First-principles data

Q: What does r²SCAN give for TiO2 (Cmcm)?
A: The energy of formation is -3.26 eV per atom.
As measured, TiO2 (phase not stated) has a formation enthalpy of -944.7 kJ/mol (298 K).

Q: What does r2SCAN+rVV10 give for Ba2Ge5N8 (Pmn2_1)?
A: The energy of formation is -0.57 eV per atom.